1. wurtzite AlN [P6₃mc], C_{Al} defect, charge 0, Cs symmetry, local vibrational mode: the 3rd highest of 3, mostly of atoms other than the defect's C, in a phonon gap: HSE06 at r2SCAN's lattice (remark: its lab check passed, but had no case like this) harm. freq. 596 cm⁻¹
2. Nb₃Al [Pm3̄n], suspended (110)-oriented film, 1.01 nm in thickness,, 11 atomic layers, both faces Nb-terminated and cut 0.92 Å above the next Al layer, 300 K, current along [001], by projection on atomic spheres: r2SCAN (remark: magnetic here, unlike the bulk, perhaps spuriously; functionals differ widely on its moments; another spin state competes) ballistic conductance projected onto layer 1 from the top (Nb), normalised to the total 14.6 %, ballistic conductance projected onto layer 2 from the top (Al), normalised to the total 0.8 %, ballistic conductance projected onto layer 3 from the top (Nb), normalised to the total 11.8 %, ballistic conductance projected onto layer 4 from the top (Nb), normalised to the total 10.1 %, ballistic conductance projected onto layer 5 from the top (Nb), normalised to the total 12.4 %, ballistic conductance projected onto layer 6 from the top (Al), normalised to the total 0.5 %